Computed values

BiGeTe3 (P2_1/m)
functional: r2SCAN+rVV10
average QTAIM atomic volume of Bi: 26.4 Å^3
average QTAIM atomic volume of Ge: 20.1 Å^3
average QTAIM atomic volume of Te: 37.2 Å^3

UAlNaO5 (C2/c)
functional: r²SCAN
average QTAIM atomic volume of Na: 9.4 Å^3
average QTAIM atomic volume of Al: 3.6 Å^3
average QTAIM atomic volume of U: 14.1 Å^3
average QTAIM atomic volume of O: 17.3 Å^3